Simulation summary

Formula, Symmetry, Theory, Formation energy [eV/atom]
Ti₃Mn₃Ir₂RhSn₃, Imm2, r²SCAN, -0.40
CaCuP, P63/mmc, PBEsol+D3, -0.91